interstitial H at the coincidence interface of Pnma NiSi(010) with two sheets of graphene, one solute atom per 1.13 nm², matched at 4:21 surface cells, rotated by 12.6°, graphene strained by 2.4% and 1% / r2SCAN+rVV10 (remark: not checked against measurements; an idealized interface, with no sites tried inside the graphene) / free-surface segregation energy from an interstitial site in bulk NiSi (negative if bound) (solute on the NiSi fracture surface): -1.65 eV
interstitial H at the coincidence interface of Pnma NiSi(010) with Ta-terminated WC-type TaN(0001), one solute atom per 1.42 nm², matched at 5:19 surface cells, rotated by 7.4°, TaN strained by 3.5% and -3% / r2SCAN (remark: not checked against measurements; an idealized interface, with no sites tried inside the TaN; the host has moments that may be an artifact; the conductor would break within itself first) / free-surface segregation energy from an interstitial site in bulk NiSi (negative if bound) (solute on the TaN fracture surface): -2.50 eV